1. CoF3 in C2/c, transition: Néel: HSE06 fit to orders mean-field Néel temperature by the fit to orders in HSE06 453 K, Curie-Weiss temperature by the fit to orders in HSE06 -474 K, magnon bandwidth by the fit to orders in HSE06 59 meV, magnon speed by the fit to orders in HSE06 19.5 km/s
2. Cu3SiO4 in Cmme, transition: Néel: HSE06 fit to orders mean-field Néel temperature by the fit to orders in HSE06 41 K, Curie-Weiss temperature by the fit to orders in HSE06 -41 K, magnon bandwidth by the fit to orders in HSE06 21 meV, magnon speed by the fit to orders in HSE06 14.5 km/s